Calculated properties

At the optB88-vdW level, Zn substituting for Al in Al2C (P63/mmc) (1 in 36) shows a density of states within about 0.4 eV of the Fermi level of 0.079 states/eV per atom.

At the PBEsol level, the NiCu6 (001) surface (No. 12) (film 7.5 angstroms in thickness) shows a density of states within about 0.2 eV of the Fermi level of 0.433 states/eV per atom.